Computed values

- WSi (space group P2₁3): HSE12s average DOS within approximately ±0.2 eV of the Fermi level 0.429 states/eV per atom
- MgTi₂LaC (space group P4/mmm): GGA-PBEsol (remark: without LO-TO splitting) highest optical phonon frequency at Γ 506 cm^-1